Computed values

Calculations on a C atom (bonded to 3 H and C) of intact adsorbed EtOH on AlN(0001) with 3/4 ML of F (1 ML = one per top-layer Al atom) (surface coverage 1.00 nm⁻²) with PBEsol ΔSCF on r2SCAN+rVV10 geometries (remark: not checked against measurements; the slab has an unscreened polarization field; a bond of the surface opens) yield a C 1s binding energy shift referenced to gas-phase ethanol (C bonded to 3 H and C) of -0.07 eV.